Simulation summary

r²SCAN+rVV10 shifted to the HSE06 gap predicts that Sn3GeS6 (P21/m) has a static index of refraction (electronic only) of 2.99, an ion-clamped dielectric constant of 8.92, a 589 nm refractive index of 3.24, a zero-frequency electronic birefringence Δn(0) of 0.224, a 589 nm birefringence of 0.311 and a photon energy hν at the 1 per micron onset of direct absorption of 1.22 eV.
r²SCAN+rVV10 shifted to the HSE06 gap predicts that monoclinic Ag2CdSiTe3Se (Cm) has a static index of refraction (electronic only) of 2.89, an ion-clamped dielectric constant of 8.34, a 589 nm refractive index of 3.28, a zero-frequency electronic birefringence Δn(0) of 0.105, a 589 nm birefringence of 0.274 and a photon energy hν at the 1 per micron onset of direct absorption of 1.27 eV.
r²SCAN+rVV10 shifted to the HSE06 gap predicts that monoclinic Cs3AcU2Se6 (C2/m) has a static index of refraction (electronic only) of 2.50, an ion-clamped dielectric constant of 6.23, a 589 nm refractive index of 2.03, a zero-frequency electronic birefringence Δn(0) of 0.445, a 589 nm birefringence of 0.362 and a photon energy hν at the 1 per micron onset of direct absorption of 1.09 eV.
r²SCAN+U shifted to the HSE06 gap predicts that cubic TiVF6 (Fm-3m) has a static index of refraction (electronic only) of 2.30, an ion-clamped dielectric constant of 5.30, a 589 nm refractive index of 0.20, a photon energy hν at the 1 per micron onset of direct absorption of 1.42 eV, a calculated E_onset − Eg of 0.06 eV and a photon energy hν at the 10 per micron onset of direct absorption of 1.44 eV.